Computed values

Formula; Space group; Method; Result; measured
BaCaSi; #62; r2SCAN; "density 3.44 g/cm3; energy above the convex hull of competing phases -39 meV per atom; cohesive energy Ec 3.46 eV/atom"; -
copper germanate (CuGeO3); #10; r2SCAN; "density 6.22 g/cm3; energy above the convex hull of competing phases 45 meV per atom; cohesive energy Ec 4.61 eV/atom"; CuGeO3 (Pmma): density = 5.11 g/cm³
NiTi2N3; P-3m1; r²SCAN+rVV10; "density 5.85 g/cm3; cohesive energy Ec 6.15 eV/atom; D(EF) 0.34 per eV per atom"; -
CsLiMoO4; F-43m; r2SCAN; "density 3.34 g/cm3; cohesive energy Ec 5.07 eV/atom"; -
LuIn4; #65; r2SCAN; "density 8.70 g/cm3; energy above the convex hull of competing phases 35 meV per atom; cohesive energy Ec 3.09 eV/atom; D(EF) 0.38 per eV per atom"; -
Li2LuScO4; #119; r2SCAN; "density 5.63 g/cm3; energy above the convex hull of competing phases 15 meV per atom; cohesive energy Ec 6.06 eV/atom"; -
LiCrSe; #129; r2SCAN; "density 4.19 g/cm3; energy above the convex hull of competing phases 241 meV per atom; cohesive energy Ec 3.26 eV/atom"; -
Rb2Te7; R-3; r²SCAN+rVV10; "density 4.96 g/cm3; energy above the convex hull of competing phases 91 meV per atom; cohesive energy Ec 2.54 eV/atom"; -
Cs2AgAs2O7; #44; r2SCAN; "density 3.40 g/cm3; cohesive energy Ec 3.90 eV/atom"; -
CsAgF2; #140; r²SCAN+rVV10; "density 5.53 g/cm3; energy above the convex hull of competing phases 50 meV per atom; cohesive energy Ec 3.46 eV/atom"; -
MnIr3C; #160; PBE; "density 16.55 g/cm3; energy above the convex hull of competing phases 380 meV per atom; cohesive energy Ec 6.51 eV/atom; D(EF) 0.68 per eV per atom"; -
copper(II) fluoride (CuF2); #61; r2SCAN; "density 5.12 g/cm3; energy above the convex hull of competing phases 13 meV per atom; cohesive energy Ec 3.70 eV/atom"; CuF2 (P21/c): density = 4.85 g/cm³, cohesive energy = 3.55 eV per atom (heats of formation)
discandium carbide (Sc2C); #164; PBE; "density 3.12 g/cm3; energy above the convex hull of competing phases 37 meV per atom; cohesive energy Ec 5.80 eV/atom; D(EF) 0.98 per eV per atom"; -
RbSbO3; #65; r²SCAN+rVV10; "density 6.24 g/cm3; energy above the convex hull of competing phases 69 meV per atom; cohesive energy Ec 4.17 eV/atom"; -
Ra3BaO4; #194; r2SCAN; "density 8.00 g/cm3; energy above the convex hull of competing phases 19 meV per atom; cohesive energy Ec 4.77 eV/atom"; -
KAuS; #63; PBE; "density 4.98 g/cm3; energy above the convex hull of competing phases 10 meV per atom; cohesive energy Ec 3.11 eV/atom"; -
LiBe3O3F; #166; r2SCAN; "density 2.95 g/cm3; energy above the convex hull of competing phases 48 meV per atom; cohesive energy Ec 5.78 eV/atom"; -
K35F39; I4/mmm; r²SCAN+rVV10; "density 2.59 g/cm3; energy above the convex hull of competing phases 8 meV per atom; cohesive energy Ec 3.72 eV/atom; D(EF) 0.00 per eV per atom"; -
V3BrCl5; #8; r2SCAN; "density 3.47 g/cm3; cohesive energy Ec 4.04 eV/atom"; -
Fe4BeP; #97; r2SCAN; "density 6.86 g/cm3; cohesive energy Ec 4.55 eV/atom; D(EF) 0.417 per eV per atom"; -
LaCm3O6; C2/m; r2SCAN; "density 10.55 g/cm3; energy above the convex hull of competing phases 8 meV per atom; cohesive energy Ec 6.77 eV/atom"; -
Ag2CuSbS3; #9; r²SCAN+rVV10; "density 5.65 g/cm3; energy above the convex hull of competing phases 44 meV per atom; cohesive energy Ec 3.42 eV/atom"; -
Ba4Mn2Nb2O11; #12; r²SCAN+U; "density 6.08 g/cm3; energy above the convex hull of competing phases 13 meV per atom"; -
Cs2HgGeTe4; #121; r²SCAN+rVV10; "density 5.76 g/cm3; energy above the convex hull of competing phases 1 meV per atom; cohesive energy Ec 2.71 eV/atom"; -